Task: estimate the harmonic transition-state theory on r2SCAN+rVV10//rev-vdW-DF2 result for the ligand detachment step on Mo(321) (Mo((CH₃)₃CN)(N(CH₃)₂)* → (CH₃)₃CN* + Mo(N(CH₃)₂)*) (remark: the same calculation in rev-vdW-DF2 missed its lab check on barriers; a ligand is bound by another atom than usual).
Answer: log10(k_1/s⁻¹), forward step, T = 200 °C 4.7, log10(k_1/s⁻¹), forward step, T = 300 °C 6.2 and log10(k_1/s⁻¹), forward step, T = 400 °C 7.2

Q: What does LDA on r2SCAN+rVV10 geometries give for the 180° domain wall on (11-20) in wurtzite Al0.833Gd0.167N (the armchair inversion boundary, one random arrangement of 240 sites) (remark: not checked against measurements; the path didn't fully converge)?
A: The average activation energy per unit wall area for moving a flat domain wall by one step is 233 mJ/m².